DFT results

crystal & system & theory & shortest ruthenium-ruthenium bond from adsorbate to surface [angstrom] & d_Ru–F of the adsorbed species [angstrom] \\
\hline
RuF adsorbed on O-precovered Ru(0001) with 11.8 O atoms per nm² & 1.02 nm² of surface per periodic cell & rev-vdW-DF2 & 2.52 & 1.85 \\